First-principles data

HfTaVC2 (R3m), neutral Ta-on-Hf antisite, 35-atom cell by optB86b-vdW -> density of states within about 0.4 eV of the Fermi level 0.399 states/eV per atom
Ni3PtFe3 (I4mm), Cu replacing Ni (next to 8 Fe and 4 Ni), substituted fraction x = 1/15 by DFT (PBEsol) -> density of states within about 0.4 eV of the Fermi level 1.144 states/eV per atom, spin polarisation near the Fermi level -37.74 %, net spin moment of the cell 48.53 μB, largest spin moment on one atom 2.687 μB
Cd5Rb2As4 (Cmcm), neutral As monovacancy (site 2 of 2), relative to the pure elements, supercell of 44 atoms by HSE06 hybrid DFT -> formation energy 2.4 eV
InCuS2 (Pnma), (100) facet, 19.2 Å thick film by r2SCAN meta-GGA -> ionization potential 5.9 eV [expt.: InCuS2 (I-42d): ionisation energy 5.05 eV]
Pb7Se6Te (R-3m), neutral Pb monovacancy (site 1 of 4), relative to the pure elements, supercell of 42 atoms by r²SCAN+rVV10 -> formation energy 2.4 eV
Mo2WTaN4 (C2) by r²SCAN+SOC -> density of states within about 0.4 eV of the Fermi level 0.502 states/eV per atom
Fe4AsPO11 (P1) by TM (remark: not the ground state) -> net magnetic moment 1.1 μB per atom
AlIn4As3Sb2 (R3m), Bi replacing Sb (next to 4 In), substituted fraction x = 1/8 by optB86b-vdW (remark: doubtful: it includes the strain energy of another functional's geometry) -> substitution energy 0.4 eV
TiSiO4 (F-43m) by r²SCAN+D3(BJ) -> mean electronic relative permittivity 2.458, long-wavelength refractive index (mean over directions) 1.568, birefringence (extraordinary less ordinary index) 0.000
Cu2Sc2Sr3O5Se2 (I4/mmm), Sb replacing Se, substituted fraction x = 1/4 by PET-MAD-S 1.6 (machine-learned potential) -> substitution energy 2.0 eV
Zn2CdMg2Te5 (I-4m2), (100) facet, 8.9 Å thick film by DFT-LDA (remark: doubtful: it includes the strain energy of another functional's geometry) -> surface energy 0.4 J/m²
Ca2HFBrCl (I212121) by rVV10 -> mean electron effective mass 0.62 electron masses